Computed values

rhombohedral Mn3O8SbZn2 in R-3m by DFT (PBEsol) (remark: not the ground state) => lowest Γ-point phonon frequency excluding acoustic modes (imaginary reported as negative) 85.18 cm-1
orthorhombic Pd-Pt-Fe compound Pd2PtFe5 in Cmmm by PET-OMat-S (machine-learned potential) => lowest Γ-point phonon frequency excluding acoustic modes (imaginary reported as negative) 49.20 cm-1